Computed values

Compound & Symmetry & Case & Method & Result \\
\hline
CuLiO2 & C2/m & gap: HSE06, wavelength: 365, period: 100, width: 30, height: 150 & Meep, on r2SCAN with the gap of HSE06 & wire-grid PER at 365 nm 6.6 dB; transmittance of the wire-grid polariser at a wavelength of 365 nm 85 % \\
Ta3CaON5 & Cmcm & - & HSE06 hybrid DFT & calculated band-gap energy 1.82 eV \\
Mn4SbTe4 & I-4 & - & r2SCAN meta-GGA & modulus of rigidity (G) 5 GPa; Young's modulus (Y) 13 GPa \\
BiPbTe4 & P-3m1 & - & r2SCAN meta-GGA & atomic volume 35.4 Å3/atom \\